Simulation summary

* ordered Mg$_{0.5}$Zn$_{0.5}$O (P3m1), (11$\bar{2}$0) slab, 9.9 Å thick layer: PBE+D3(BJ) computed energy gap 2.07 eV; vs experimental value: Mg0.5Zn0.5O (alloy): band gap 4.5 eV (film)
* PbSnTe$_{2}$ (P4/mmm), (110) slab, 12.7 Å thick layer: LDA E$_{vac}$ − E$_{CBM}$ 3.86 eV
* titanium orthosilicate (Cmmm), (010) slab, 12.5 Å thick layer: PBE+U E$_{vac}$ − E$_{CBM}$ 5.96 eV
* InGa$_{6}$As$_{2}$Sb$_{5}$ (R3m): PBEsol DOS within ~0.4 eV of E$_{F}$ 0.046 states/eV per atom